Simulation summary

According to DFT (LDA), Sb substituting for Mg (site 3 of 3) in Mg3Cd2Zn3S8 [Pm] (1 in 6) has a computed widest DOS gap near the Fermi level E_F of 1.012 eV and a computed gap between the highest occupied and lowest unoccupied levels of 0.000 eV.